Computed values

Task: estimate the r2SCAN+rVV10 result for La₆Bi₂Sb₃Te (space group C2/m).
Answer: elastic constant (C44) 60.6 GPa, elastic constant (C55) 26.6 GPa, elastic constant (C66) 22.6 GPa, elastic constant (C15) 17.4 GPa, elastic constant (C25) -9.4 GPa and elastic constant (C35) -7.8 GPa

Task: estimate the r²SCAN result for TaNbZn₄ (space group F4̄3m).
Answer: reflectance (450 nm) 46 %, reflectance (550 nm) 50 %, reflectance (633 nm) 52 % and reflectance (650 nm) 52 %

Q: What does r²SCAN give for Sm₆TcO₁₂ (space group R3̄) (remark: 4f levels left out)?
A: The energy above hull is 6 meV/atom, the density is 7.21 g/cm³ and the net moment without 4f moments is 1 μB per formula unit.

Task: estimate the r2SCAN+U result for Ba2LaCr2TaO8 (space group P4/mmm).
Answer: field gradient Vzz (Ba) 2.92 ×10²¹ V/m², field gradient's asymmetry (Ba) 0.00, quadrupole coupling size (Ba) 16.6 MHz, highest NQR line (Ba) 8.32 MHz, field gradient Vzz (La) -3.73 ×10²¹ V/m² and field gradient's asymmetry (La) 0.00

Task: estimate the r²SCAN result for RuRhP (space group F4̄3m).
Answer: plasma frequency 7.48 eV, rms Fermi velocity 5.66 ×10⁵ m/s and resistivity times mean free path 5.72 ×10⁻¹⁶ Ω m²

Task: estimate the r²SCAN result for Zr₃Cu₂AuAl₃ (space group P6̄2m).
Answer: interband ε2 (3 eV) 14 and interband ε2 (5 eV) 11

Q: What does r2SCAN+rVV10 give for VHTe₂ (space group R3m)?
A: The distance to the next valence band is 0.08 eV.

Task: estimate the r2SCAN+U result for Sr₂ScMoO₆ (space group P1̄).
Answer: mean Bader charge (Sr) 1.63 e, mean Bader charge (Sc) 2.09 e, mean Bader charge (Mo) 2.66 e and mean Bader charge (O) -1.33 e

Q: What does r²SCAN give for Zr2V2C3 (space group C2/m) (remark: metallic, and in good metals electrons carry most of the heat)?
A: The bulk over shear modulus is 1.53, the longitudinal sound speed is 7.96 km/s, the transverse sound speed is 4.70 km/s, the mean sound speed is 5.21 km/s, the Debye temperature is 670 K and the minimum lattice thermal conductivity is 1.8 W/(m K).

Task: estimate the r²SCAN result for SrPdGa (space group Pnma).
Answer: volume 22.3 Å³/atom

Q: What does HSE06 give for Y₂Cr₂O₇ (space group C2/m)?
A: The sizes of the largest moments within atomic spheres (Cr) is 1.53 μB.

Q: What does r2SCAN+rVV10 give for Ag2Br3Cl (space group Pm)?
A: The electrons per atom (filled shells, Ag 4d) is 9.6, the band centre from the Fermi level (filled shells, Ag 4d) is -3.59 eV, the electrons per atom (filled shells, Br 4p) is 5.3, the band centre from the Fermi level (filled shells, Br 4p) is -2.58 eV, the electrons per atom (filled shells, Cl 3p) is 5.5 and the band centre from the Fermi level (filled shells, Cl 3p) is -2.86 eV.

Task: estimate the r²SCAN result for La₃Ni₄Si₄ (space group Immm).
Answer: reflectance (450 nm) 42 %, reflectance (550 nm) 43 %, reflectance (633 nm) 45 % and reflectance (650 nm) 46 %

Q: What does r²SCAN give for Mg₅Rh₆Bi (space group Cmmm)?
A: The mean Bader charge (Mg) is 1.59 e, the mean Bader charge (Rh) is -1.38 e and the mean Bader charge (Bi) is 0.33 e.

Q: What does r2SCAN+U give for inverse spinel CuFe₂O₄ (space group Imma)?
A: The elastic constant (C11) is 322 GPa, the elastic constant (C12) is 122 GPa, the elastic constant (C13) is 140 GPa, the elastic constant (C22) is 321 GPa, the elastic constant (C23) is 136 GPa and the elastic constant (C33) is 213 GPa.

Q: What does r2SCAN+rVV10 give for Ba₂ZnThTe₅ (space group Cmc2₁)?
A: The calculated least direct gap is 1.01 eV and the calculated band gap with spin-orbit coupling is 0.75 eV.

Task: estimate the r²SCAN result for Ti₃Ru₂Ag (space group P4/mmm).
Answer: nearest neighbours (Ti–Ru) 2.63 Å and nearest neighbours (Ti–Ag) 2.87 Å

Q: What does r²SCAN give for Cs₂ZnOs(CN)₆ (space group Fm3̄m)?
A: The r2SCAN gap without the coupling is 4.68 eV.

Task: estimate the r²SCAN result for CrMn₅Co₂ (space group I4/mmm).
Answer: net magnetic moment 1.15 μB/atom

Task: estimate the r²SCAN result for YAg₆Al₆ (space group Immm).
Answer: states at the Fermi level 0.25 per eV per atom

Task: estimate the r2SCAN+rVV10 result for C₁₄H₁₂Br₂N₈O₄Pd (space group P1̄).
Answer: electrons per atom (filled shells, Pd 4d) 8.7, band centre from the valence band top (filled shells, Pd 4d) -1.78 eV, electrons per atom (filled shells, C 2p) 2.3, band centre from the valence band top (filled shells, C 2p) -6.48 eV, electrons per atom (filled shells, O 2p) 4.6 and band centre from the valence band top (filled shells, O 2p) -4.07 eV

Task: estimate the HSE06 result for HfVCl₆ (space group P3̄1c).
Answer: calculated least direct gap 3.27 eV and calculated band gap with spin-orbit coupling 3.22 eV

Task: estimate the r2SCAN+rVV10 result for La₃OsCl₃ (space group P2₁/m).
Answer: states at the Fermi level per eV per atom of its element (La 5d) 0.19, states at the Fermi level per eV per atom of its element (La 4f) 0.016, states at the Fermi level per eV per atom of its element (Os 5d) 0.031 and states at the Fermi level per eV per atom of its element (Cl 3p) 0.007

Task: estimate the r²SCAN result for Ta₂VMo (space group P4/mmm).
Answer: states at the Fermi level 0.98 per eV per atom